hydroxylated α-cristobalite SiO2(101) (4.9 OH/nm², single silanols), etch step (*CH2)2(*O)SiF + HF(g) + H2O(g) → (*CH2)2SiF2 + *OH + H2O(g) (HF breaking the Si-O back bond, with H2O as the proton's relay; CH2 in place of two of the site's O neighbours), in-plane cell area of 1.63 nm² by HSE06-D3(BJ)//r2SCAN+rVV10 => calculated band gap of the thin slab before the reaction step, including surface states 7.10 eV, E_HOMO (slab, before reaction, vs. vacuum) -8.38 eV, slab conduction band minimum (CBM) including surface states, relative to vacuum, before reaction -1.28 eV, calculated post-step slab gap (thin slab, incl. surface states, free of gaseous products) 7.22 eV, highest occupied energy level of the slab relative to vacuum after the reaction step and removal of any gaseous product -8.58 eV, lowest unoccupied eigenvalue of the reacted slab, referenced to the vacuum level, with no gas-phase products present -1.36 eV
monoclinic hafnium(IV) oxide [P21/c, #14], Br_O center, charge +2, spin 1/2, on the O site with 3 Hf at a mean 2.08 Å, about C1 symmetry, nucleus: O with 3 Hf at 2.08 to 2.14 Å, 5.29 Å from the atom with the most spin by HSE06 (remark: this charge is never the stable one) => isotropic part of the ¹⁷O hyperfine tensor -5.33 MHz, axial component of the ¹⁷O hyperfine tensor, (A∥ − A_iso)/2 -3.85 MHz, ¹⁷O C_Q 2.28 MHz, EFG asymmetry (V_xx − V_yy)/V_zz 0.35, net unpaired spin inside the atomic Voronoi polyhedron 0.025 electrons, atomic s spin population ρ_s (PAW sphere) 0.001 electrons
gaseous Zr(NH2)2(NMe2), name: diamido(dimethylamido)zirconium by binary-encounter-Bethe (BEB) theory on G0W0 levels//ωB97X-D3(BJ) (remark: not checked against measurements) => electron-impact total ionization cross section (TICS) at 8 eV 0.748 Å², electron-impact total ionization cross section (TICS) at 10 eV 1.69 Å², electron-impact total ionization cross section (TICS) at 12 eV 3.06 Å², electron-impact total ionization cross section (TICS) at 15 eV 5.43 Å², electron-impact total ionization cross section (TICS) at 20 eV 9.78 Å², electron-impact total ionization cross section (TICS) at 30 eV 15.5 Å²
H diffusion along the coherent interface of Rh(111) with Ru(0001), near-coincidence match 1:1, rotated through 0°, Ru layer strained in plane by -0.6% and -0.6% by PBEsol (remark: the same calculation in r2SCAN missed its lab check; an idealized interface) => substitutional hydrogen energy relative to the most stable hydrogen state there 1.60 eV, energy penalty for interstitial occupancy by H relative to its most stable state there 0.00 eV
a 3-atom Ta cluster on monolayer MoTe2 by r2SCAN+rVV10 (remark: this method missed its lab check; reactions weren't searched for, so a lower one may exist) => energy difference E(surface bonds broken) − E(lowest intact form) -6.47 eV
a Si dangling bond (backed by three C) near the interface of SiO2 on 4H-SiC(1-100), 0.2 Å into the 4H-SiC from interface 1, total charge 0, reaction: Si• + HF → Si-F + H by r2SCAN + transition-state theory with a kT/h prefactor (remark: one path at one site in one model; the released atom ends up bonded, not free; a higher saddle may be missing; not checked against measurements) => log10 of the ZPE-corrected forward rate constant in s⁻¹ at 125 °C 2.2, log10 of the ZPE-corrected forward rate constant in s⁻¹ at 400 °C 6.8
zinc-blende boron nitride, Se_N center, chemical potentials referenced to the elemental phases by r2SCAN with HSE06 band edges (remark: not converged with the cell's size; not checked against measurements) => E_form (E_F at midgap) 9.33 eV, preferred defect charge q with the electron chemical potential at mid-gap 1 e
glassy InGaZnO4, Zn atom (bonded to 5 O; 3.60 Å from the defect) at an O vacancy with one H 3.4 Å away (charge -1; as H on metal; the missing O was bonded to 3 In and 1 Ga; the metals nearest to the vacant site are Ga at 1.5 Å, Zn at 1.9 Å, Ga at 2.2 Å, Zn at 3.2 Å and Ga at 3.3 Å) by r2SCAN (remark: not checked against measurements; a learned potential made the glass; metals trap two of the electrons, and in HSE06 such forms are almost never as stable as charge +1; without the cell's charged background, about 0.2 eV higher per unit of positive charge; with the core hole its sign may differ) => initial-state Zn 1s core-level binding energy shift relative to the Zn average in the defect-free film 0.10 eV, Zn 1s binding energy shift without final-state effects, relative to the same atom in the absence of the defect 0.03 eV
monoclinic gallium sesquioxide, Fe_i center, charge state +3, 5 unpaired electrons, free-carrier scattering neglected, defect concentration 1 × 10²⁰ cm⁻³, directionally averaged by HSE06 (partly with r2SCAN force constants) + T-matrix and Boltzmann transport (remark: the same calculation in r2SCAN missed its lab check on dopants that give free carriers; the defect's scattering is probably a little low; leaves out scattering by the defect's spin or reorientation; rough, as a distortion around the defect is nearly unstable) => κ_L (300 K, boundary MFP 20 nm) 4.14 W/m·K, κ_L (300 K, boundary MFP 100 nm) 5.86 W/m·K, κ_L (300 K, boundary MFP 1000 nm) 8.47 W/m·K
w-aluminium nitride, Mg_Al center, net spin moment: 1 μB for charge 0, 0 μB for charge -1 by r2SCAN (remark: from an extrapolated curve; such barriers missed their lab check, and real ones can be far lower) => ΔE_b for hole capture, q = -1 (classical, from potential energy curves along the configuration coordinate) 0.01 eV, Marcus barrier for hole capture in charge state -1 0.01 eV
amorphous Ga-Zn oxide (Ga:Zn = 5:1), O atom (bonded to 3 Ga; 2.64 Å from the defect) at an O vacancy holding one H (charge +1; as H on metal; the missing O was bonded to 2 Ga and 1 Zn; nearest metals Ga at 1.7 Å, Zn at 2.0 Å, Ga at 2.5 Å, Ga at 2.8 Å and Ga at 3.2 Å) by r2SCAN (remark: not checked against measurements; a learned potential made the glass; without the cell's charged background, about 0.2 eV higher per unit of positive charge; with the core hole its sign may differ) => initial-state O 1s core-level binding energy shift relative to the O average in the defect-free film 0.32 eV, O 1s binding energy shift without final-state effects, relative to the same atom in the absence of the defect -0.14 eV
interstitial H in amorphous In-Mg oxide (In:Mg = 5:1), 145-atom sample no. 6 by r2SCAN (remark: a learned potential made the glass; not checked against measurements; the RPA puts such levels lower in energy) => (+1/-1) transition level below the conduction band minimum (most stable site for each charge state, hydride only for charge -1) -1.55 eV
Ni2Si as a non-crystalline solid, quenched from the melt, FM start, no thermal vibrations by r2SCAN + Kubo-Greenwood on PBEsol geometries (remark: the same calculation in PBEsol missed its lab check on glasses; this functional tends to overestimate metals' moments; a learned potential made the glass) => spin-channel residual resistivity, parallel to the starting moments 250 μΩ cm, residual resistivity of the antiparallel spin channel taken alone 250 μΩ cm
AlH(CH3)2F(ads) → Al(CH3)2F(ads) + H(ads) on RuAl(110) with mixed Al/Ru termination by RPBE//rev-vdW-DF2 (remark: this method puts whole depositions too far uphill) => reaction energy with each species adsorbed separately -0.63 eV
decomposition of surface-bound Si2H6 to surface-bound SiH3SiH2 and H on Mo(321) with 10.8 coadsorbed F atoms per nm², A = 1.11 nm² by RPBE//rev-vdW-DF2 (remark: an adsorbate has partly split; an adsorbed state may be short-lived; it may split as it lands; the saddle is mainly another motion than the bond's breaking; the reactant is unbound in this method, so this means little) => activation energy (E_a) relative to the adsorbed reactant state 0.09 eV
gaseous Al(CH2tBu)Cl2, name: dichloro(neopentyl)aluminium by binary-encounter-Bethe (BEB) theory on G0W0 levels//ωB97X-D3(BJ) (remark: not checked against measurements) => peak position of the electron-impact ionization cross section 70 eV
initially bare GaN(10-10), after replacing 4.1 N per nm² by 3 F each, 0.99 nm² cell by HSE06//r2SCAN+rVV10 => shift of the vacuum level from the unmodified surface, relative to the potential deep in the slab 2.73 eV
elementary step HI* + F* ⟶ HF* + I* on F-precovered Ru(0001) at 11.8 F per nm², A = 1.02 nm² by r2SCAN+rVV10//rev-vdW-DF2 (remark: the same calculation in rev-vdW-DF2 missed its lab check on clean surfaces' barriers; the barrier may be far too high, as the top wasn't joined to the reactant; a lower path, on which other bonds change too, may exist; no saddle, as the path falls straight to the products) => proposed-path barrier height with the reactants adsorbed far apart as the zero of energy 0.23 eV
HfO2:(Al,Ta) in the polar Pca2₁ phase, on 6.25% and 6.25% of cation sites respectively, in-plane lattice fixed to the polar phase's (001) plane at -2% biaxial strain, most stable orientation of this phase, one Hf28Al2Ta2O64 special quasirandom structure by LDA (remark: not checked against measurements) => energy referenced to the polar Pca21 film -17.5 meV per formula unit
gaseous Mg(NEt2)(OH), name: (diethylamido)(hydroxo)magnesium by G0W0@ωB97X-D3(BJ)//ωB97X-D3(BJ) (remark: not checked against measurements) => binding energy of occupied level 2, counted from the highest, with levels of like energy grouped 10.7 eV, binding energy of occupied level 3, counted from the highest, with levels of like energy grouped 10.7 eV, binding energy of occupied level 4, counted from the highest, with levels of like energy grouped 12.0 eV, binding energy of occupied level 5, counted from the highest, with levels of like energy grouped 12.3 eV, binding energy of occupied level 6, counted from the highest, with levels of like energy grouped 13.0 eV, binding energy of occupied level 7, counted from the highest, with levels of like energy grouped 13.2 eV
rock-salt PbSe [Fm-3m], Ca on Pb's site by HSE06 (remark: this method missed its lab check) => single stable charge state of the dopant 0.00 e
Si0.5Ge0.5(100)-(2×1), with one Cl on each dimer atom, Si atom (in H8NSi3; bonded to 2 H and N, and to Cl of the surface) of reacted trisilylamine (split into ClH8NSi3 (with Cl from the slab, with no bond to the surface) and H (on Ge)), coverage 0.82 per nm² by r2SCAN on r2SCAN+rVV10 geometries (remark: one random arrangement of the alloy; other products may be lower) => ground-state QTAIM charge of Si 2.81 e, Bader charge of Si with the core hole (hole charge included) 2.23 e, gain in QTAIM electron population of the adsorbate due to the core hole (exaggerates the charge transfer) 0.39
Al(CH3)2Cl* → Al(CH3)2* + Cl* on F-precovered, Al-terminated Al3Ti(110) (15.0 F/nm²), A = 1.4 nm² by harmonic transition-state theory on RPBE//rev-vdW-DF2 (remark: the surface itself rearranges; the layer rearranges into a higher form than its reference, and a lower one may exist; the layer has a lower arrangement that the search missed; may include a further rebuilding of the surface; only an estimate, as no saddle converged; may be too fast, as any rise to the separated fragments isn't counted) => log10 of the forward rate constant in s⁻¹ at 200 °C 11.4, log10 of the forward rate constant in s⁻¹ at 300 °C 11.6, log10 of the forward rate constant in s⁻¹ at 400 °C 11.8
inward diffusion of O at the Si/Ti-terminated Ti5Si3(0001) surface, 2.1 O atoms/nm², from its most stable site on the surface to that up to 2.15 Å deep by BEEF-vdW on rescaled rev-vdW-DF2 geometries (remark: not checked against measurements) => overall classical barrier height (ZPE excluded) 1.24 eV
reaction Hf(cyclo[CCHCHCHCH])Cp(NH)Cl* → Hf(cyclo[CCHCHCHCH])Cp(NH)* + Cl* on Hf/N-terminated HfN(100) by harmonic transition-state theory on rev-vdW-DF2 (remark: this method missed its lab check on barriers) => log10 of the forward rate constant in s⁻¹ at 200 °C 1.7, log10 of the forward rate constant in s⁻¹ at 300 °C 3.5, log10 of the forward rate constant in s⁻¹ at 400 °C 4.7, log10(k_rev/s⁻¹) at 300 °C, per site at unit coverages -0.9
hydroxylated hexagonal La2O3(0001), with 10.0 OH per nm², Si atom (in SiH2; bonded to 2 H, and to 2 O of the surface) of reacted SiH2Cl2 (split into SiH2 (on O) and 2 × Cl (on La)), coverage 0.83 per nm² by PBEsol ΔSCF on r2SCAN+rVV10 geometries (remark: its lab check passed, but had no case like this; one of several forms of this termination; the surface is metastable, as it has a lower form; other products may be lower; a little less sure, as it converged slowly) => Si 2p3/2 BE (vs. E_vac of the adsorbate-free surface, one-point calibration to experiment) 106.07 eV
zinc-blende GaAs [F-43m], Pd on Ga's site, net spin 2 μB at charge +1 and 3 μB at charge 0 by DD-r2SCAN (remark: the spin is unsure) => mass-weighted lattice relaxation ΔQ between the +1 and 0 charge states 1.48 amu^½ Å, largest atomic displacement between the +1 and 0 charge states 0.05 Å
an extra Cl atom in amorphous Ru70Ta30, mean over cells, without zero-point energy by RPBE on rescaled r2SCAN geometries (remark: not checked against measurements; an unconverged hop may be higher; for H in metallic glasses such barriers are mostly above the measured ones; a learned potential made the glass) => E_a for permeation from Cl2(g) per atom 3.18 eV
a shorted capacitor of polar (Pca21) ZrO2 (001) between B-ended ZrB2(0001) electrodes, 8 cation planes thick, AlB2-type ZrB2 strained to fit the film, abrupt single-domain model, polarization counted from cubic fluorite by RPBE on r2SCAN+rVV10 geometries (remark: the same calculation in HSE06 missed its lab check) => Schottky barrier for electrons Φ_Bn (P toward the contact) 1.89 eV, E_F − E_V at the interface that the polarisation points towards 2.10 eV
short-circuited oxide capacitor of tetragonal BaTiO3 (001) (P4mm) on SrRuO3(001) and under SrVO3(001), both electrodes with SrO termination, 17 cation planes thick, ending in TiO2, cubic perovskite SrRuO3 and cubic perovskite SrVO3 strained to fit the film, abrupt single-domain model, polarized away from the top interface, reached by spontaneous reversal from the opposite polarity, at the interface that the polarization points toward by r2SCAN+rVV10 (remark: not checked against measurements) => Ti(film)–Sr(electrode) contacts per unit interface area 25.4 per nm², minimum Ti(film)–Sr(electrode) interatomic distance d_min 3.40 Å, ⟨d⟩ of Ti(film)–Sr(electrode) contacts 3.40 Å, Ba(film)–Sr(electrode) contacts per unit interface area 6.4 per nm², minimum Ba(film)–Sr(electrode) interatomic distance d_min 3.98 Å, ⟨d⟩ of Ba(film)–Sr(electrode) contacts 3.98 Å
the reaction RhCl3* → RhCl2* + Cl* on Si-terminated MnP-type RhSi(011) (axes b < a < c) precovered with 15.2 H per nm², 1.58 nm² cell by r2SCAN+rVV10//rev-vdW-DF2 (remark: the same calculation in rev-vdW-DF2 missed its lab check on clean surfaces' barriers; an adsorbed state may be short-lived; the saddle has no imaginary mode on a rigid slab) => activation energy (E_a) relative to the adsorbed reactant state 0.73 eV
amorphous In-Ga-Zn-O (In:Ga:Zn = 1:3:6), Zn atom (neighbours O at 1.90, 1.92, 1.99 and 2.08 Å; nearest metal Zn at 2.83 Å), sample 5, generated by quenching, no defect introduced by r2SCAN (remark: not checked against measurements; a learned potential made the glass) => initial-state Zn 1s core-level binding energy shift relative to the Zn average in the defect-free film -0.05 eV